| crystal | space group | case | method | remark | density of states N(E) averaged over approximately EF ± 0.4 eV [states/eV per atom] |
|---|---|---|---|---|---|
| trigonal niobium tungsten molybdenum selenide (NbW2MoSe8) | No. 156 | P_Se (site 4 of 8), 1 in 24 | LDA | doubtful | 0.298 |
| trigonal yttrium scandium nitride (YSc2N3) | No. 164 | O_N (next to 3 Sc and 3 Y), 1 in 12 | vdW-DF | - | 0.089 |